Task: estimate the SevenNet-l3i5 (machine-learned potential) result for Br2 Cs3 O2 Rb3 (Fmmm) (biaxial ε_∥ = +3%, (001) plane).
Answer: total energy per atom referenced to zero strain 6.452 meV/atom and average in-plane stress (tensile positive) 0.848 GPa